Computed values

Q: What does DFT (r2SCAN) give for Ca18B7N7F36 in P3?
A: The net spin moment is 0.0 μ_B/atom.

Q: What does DFT (r2SCAN) give for CsMnIO$_{6}$ in P312, no. 149?
A: The net spin moment is 0.0 μ_B/atom.

Task: estimate the DFT (r2SCAN) result for Co$_{2}$PO$_{4}$ in I$\bar{4}$2d, no. 122.
Answer: volume 11 Å³ per atom

Task: estimate the DFT (r2SCAN) result for Ba$_{2}$LaTaO$_{6}$ in C2/m, no. 12.
Answer: modulus of rigidity 43 GPa and E 117 GPa